[DFT-HSE06] an O vacancy with added F near the interface of amorphous Al2O3 on amorphous InGaZn4O7, 0.2 Å into the amorphous InGaZn4O7 from interface 2 (remark: one site in one model; a lower structure may be missing; includes a wider rearrangement of the stack; not checked against measurements): F binding energy relative to interstitial F 7.0 Å into a-InGaZn4O7, positive if bound, EF at the VBM of a-InGaZn4O7 = 1.89 eV